First-principles data

Calculations on V at infinite dilution in Ir3Si (I4/mcm, #140) with r2SCAN meta-GGA (remark: it replaces Si; with a chemical potential of -1.7 eV for the replaced atom) yield a dissolution energy from the elemental solute of -1.78 eV.
Calculations on Sr2Si5N8 (Pmn21, #31) with r2SCAN meta-GGA yield an E_f of -1.4 eV/atom.